Computed values

r²SCAN run on wurtzite AlN with B on 16.7% of the cation sites, (0001) film at -1% biaxial strain, one quasi-random Al40B8N48 cell, uniform polarization reversal through the layered hexagonal structure (remark: not checked against measurements) finished: polarization reversal barrier = 394.5 meV per formula unit, total energy change on polarization reversal with the dopant configuration frozen = 1.4 meV per formula unit
LDA run on polar Pca2₁ orthorhombic HfO₂, (001) film at 0% biaxial strain, lowest unconstrained path found for polarization reversal in 32 formula units (remark: not checked against measurements) finished: polarization reversal barrier = 37.0 meV per formula unit
r²SCAN+rVV10 run on charge-compensated Y/Ge co-doped polar orthorhombic Hf₀.₅Zr₀.₅O₂ (Pca2_1) with Y on 6.25% and Ge on 3.12% of cation sites and vacancies on 1.56% of O sites, stress-free, one quasi-random Zr15Hf14Y2GeO63 cell, lowest unconstrained path found for polarization reversal in 32 formula units (remark: not checked against measurements) finished: polarization reversal barrier = 32.0 meV per formula unit
r²SCAN+rVV10 run on polar orthorhombic (Pca21) HfO2 with Ce on 6.25% of the cation sites, (111) film at -3% biaxial strain, one quasi-random Hf30Ce2O64 cell, uniform polarization reversal through the tetragonal structure (remark: not checked against measurements) finished: polarization reversal barrier = 48.0 meV per formula unit, total energy change on polarization reversal with the dopant configuration frozen = 11.7 meV per formula unit, spontaneous polarisation along c, taken as half the switched charge = 57.3 μC/cm2, out-of-plane spontaneous polarization = 34.6 μC/cm2
LDA run on Pca2₁ HfO₂ with Zr on 25% of cation sites, the dopants filling neighbouring cation planes one after another along b, stress-free, Hf24Zr8O64 cell, lowest unconstrained path found for polarization reversal in 32 formula units (remark: not checked against measurements) finished: polarization reversal barrier = 60.7 meV per formula unit
LDA run on wurtzite AlN with Ti on 4.17% of the cation sites and C on 4.17% of the anion sites, stress-free, one quasi-random Al46Ti2C2N46 cell, uniform polarization reversal through the layered hexagonal structure (remark: not checked against measurements) finished: polarization reversal barrier = 170.1 meV per formula unit, total energy change on polarization reversal with the dopant configuration frozen = 14.8 meV per formula unit, spontaneous polarisation along c, taken as half the switched charge = 133.8 μC/cm2
r²SCAN run on Y-substituted polar orthorhombic Hf₀.₅Zr₀.₅O₂ with Y on 6.25% of cation sites and 1.56% of the O sites vacant to compensate it, (111) film at -1% biaxial strain, one quasi-random Hf15Zr15Y2O63 cell, uniform polarization reversal with the polar and spacer layers swapping roles (remark: not checked against measurements) finished: polarization reversal barrier = 48.8 meV per formula unit, total energy change on polarization reversal with the dopant configuration frozen = 18.3 meV per formula unit, spontaneous polarisation along c, taken as half the switched charge = 49.0 μC/cm2
r²SCAN run on Pca2₁ HfO₂ with La on 6.25% and Mo on 3.12% of the cation sites, stress-free, one quasi-random Hf29La2MoO64 cell, uniform polarization reversal with oxygen crossing the cation planes, through Pbcm (remark: not checked against measurements) finished: polarization reversal barrier = 163.6 meV per formula unit, total energy change on polarization reversal with the dopant configuration frozen = 5.4 meV per formula unit, spontaneous polarisation along c, taken as half the switched charge = 69.8 μC/cm2
LDA run on polar orthorhombic (Pca21) Hf0.5Zr0.5O2 with La on 6.25% of the cation sites and compensating vacancies on 1.56% of the O sites, (001) film at -3% biaxial strain, one quasi-random Hf15Zr15La2O63 cell, uniform polarization reversal with oxygen crossing the cation planes, through Pbcm (remark: not checked against measurements) finished: polarization reversal barrier = 103.5 meV per formula unit, total energy change on polarization reversal with the dopant configuration frozen = 5.1 meV per formula unit, spontaneous polarisation along c, taken as half the switched charge = 64.5 μC/cm2
LDA run on polar orthorhombic ZrO₂ with Si substituting for 6.25% of the cations, (111) film at +1% biaxial strain, one quasi-random Zr30Si2O64 cell, uniform polarization reversal with oxygen crossing the cation planes, through Pbcm (remark: not checked against measurements; the polar phase is strongly distorted) finished: polarization reversal barrier = 179.0 meV per formula unit, total energy change on polarization reversal with the dopant configuration frozen = 3.4 meV per formula unit, spontaneous polarisation along c, taken as half the switched charge = 79.9 μC/cm2
LDA run on wurtzite AlN with La on 8.33% of the cation sites, (0001) film at -3% biaxial strain, one quasi-random Al44La4N48 cell, lowest unconstrained path found for polarization reversal in 48 formula units (remark: not checked against measurements) finished: polarization reversal barrier = 64.6 meV per formula unit
HSE06 on r²SCAN+rVV10 geometries run on wurtzite-structure GaN, (0001) film at -1% biaxial strain, uniform polarization reversal through the layered hexagonal structure (remark: not checked against measurements) finished: polarization reversal barrier = 636.0 meV per formula unit